Computed values

compound; symmetry; system; theory; remark; result
wolframite-type magnesium tungstate; -; -; r²SCAN; -; highest polar longitudinal frequency 924 cm-1
ZnBeS2; No. 31; temp. 300 K; r²SCAN; -; "lattice thermal conductivity within one 100 nm grain (a) 11 W/(m K); lattice thermal conductivity within one 100 nm grain (b) 5.6 W/(m K); lattice thermal conductivity within one 100 nm grain (c) 6.4 W/(m K)"
SnRuSbO6; No. 102; temp. 600 K; r²SCAN; -; "frequency below which heat is carried in 100 nm grains (50%) 110 cm-1; frequency below which heat is carried in 100 nm grains (90%) 243 cm-1"
MgHf2O5; No. 63; hole carriers; HSE06+SOC; -; "Seebeck coefficient at 600 K (doping 1e+18 per cm³) 715 μV/K; Seebeck coefficient at 600 K (doping 1e+19 per cm³) 516 μV/K; Seebeck coefficient at 600 K (doping 1e+20 per cm³) 320 μV/K; Seebeck coefficient at 600 K (doping 1e+21 per cm³) 142 μV/K"
YCuS2; No. 62; hole carriers; r2SCAN+SOC; -; "Seebeck coefficient at 300 K (doping 1e+18 per cm³) 538 μV/K; Seebeck coefficient at 300 K (doping 1e+19 per cm³) 344 μV/K; Seebeck coefficient at 300 K (doping 1e+20 per cm³) 184 μV/K; Seebeck coefficient at 300 K (doping 1e+21 per cm³) 87 μV/K"
AgBi2CuO2S2; No. 115; -; HSE06; -; "electronic permittivity 9.06; refractive index 3.01; birefringence 0.153; reflectance below the gap 0.251; electronic polarisability 23.7 Å³ per formula unit"
chalcopyrite CuBSe2; -; negative charge carriers (e⁻); HSE06+SOC; -; "Seebeck coefficient at 900 K (doping 1e+18 per cm³) -587 μV/K; Seebeck coefficient at 900 K (doping 1e+19 per cm³) -393 μV/K; Seebeck coefficient at 900 K (doping 1e+20 per cm³) -225 μV/K; Seebeck coefficient at 900 K (doping 1e+21 per cm³) -105 μV/K"
Ga5P3Se2S; No. 25; -; r²SCAN; signs depend on the cell's orientation; "ions' part of the Pockels coefficient (r51) -0.03 pm/V; ions' part of the Pockels coefficient (r13) -0.19 pm/V; ions' part of the Pockels coefficient (r23) 0.57 pm/V; ions' part of the Pockels coefficient (r42) 0.58 pm/V; ions' part of the Pockels coefficient (r33) 0.12 pm/V"